Simulation summary

When ZnMoO4 (P2/c, no. 13) ((100) plane strained biaxially by -4.5%, remaining dimensions unchanged) is calculated with r2SCAN, the min. optical phonon freq. at Γ (imag. as negative) is 124.1 cm^-1. When GaAl2BAs4 (R3m, no. 160) is calculated with r2SCAN, the cell volume per atom is 20.6 A^3/atom. When Au3TaSSe3 (R3m, no. 160) is calculated with rSCAN (remark: doubtful: it includes the strain energy of another functional's geometry), the E_f is -0.38 eV/atom. We ran MS0 on Cd3Cu (P4/mmm, no. 123) and found that its cell volume per atom is 18.2 A^3/atom.